| Compound | Theory | Remark | Adsorption energy at the step foot, relative to the free atom (negative = bound) [eV] |
|---|---|---|---|
| single antimony adatom at the B-type step edge, with its triangular microfacet, on palladium (111) | RPBE | not checked against measurements; the slab's magnetism may be an artefact | -4.569 |
| single magnesium adatom at an A-type step, with its square microfacet, on Os(0001) | DFT-PBEsol | the same calculation in r2SCAN+rVV10 missed its lab check on metal adatoms | -3.500 |
| single palladium adatom at the B-type step edge, with its triangular microfacet, on aluminum (111) | r2SCAN+rVV10 | this method missed its lab check on metal adatoms; the adatom is metastable, as it's lower once it enters or rearranges the surface | -5.527 |
| single manganese adatom at the B-type step edge, with its triangular microfacet, on platinum (111) | RPBE | the same calculation in r2SCAN+rVV10 missed its lab check on metal adatoms; the program warned about an electronic state | -4.018 |
| a single Sn adatom at a B step (with a triangular microfacet) of Ti(0001) | r2SCAN+rVV10 | this method missed its lab check on metal adatoms; the adatom is metastable, as it's lower once it enters or rearranges the surface | -5.080 |
| single Ni adatom at a close-packed step on vicinal Ag(100) | DFT-PBEsol | the same calculation in r2SCAN+rVV10 missed its lab check on metal adatoms; the adatom is metastable, as it's lower once it enters or rearranges the surface; functionals disagree on its spin | -3.921 |
| single nickel adatom at the B-type step edge, with its triangular microfacet, on hafnium (0001) | RPBE | the same calculation in r2SCAN+rVV10 missed its lab check on metal adatoms; the program warned about an electronic state | -4.921 |
| single Sn adatom at a close-packed step on vicinal Nb(110) | RPBE | the same calculation in r2SCAN+rVV10 missed its lab check on metal adatoms; the slab's magnetism may be an artefact | -4.382 |
| a single Au adatom at a close-packed step of Ta(110) | RPBE | the same calculation in r2SCAN+rVV10 missed its lab check on metal adatoms | -3.804 |
| single silver adatom at an A-type step, with its square microfacet, on Zn(0001) | RPBE | the same calculation in r2SCAN+rVV10 missed its lab check on metal adatoms | -1.911 |
| a single Rh adatom at a B step (with a triangular microfacet) of Ir(111) | r2SCAN+rVV10 | this method missed its lab check on metal adatoms; the program warned about an electronic state | -5.574 |
| single Zr adatom at a close-packed step on vicinal Ni(100) | RPBE | the same calculation in r2SCAN+rVV10 missed its lab check on metal adatoms; the adatom is metastable, as it's lower once it enters or rearranges the surface | -6.805 |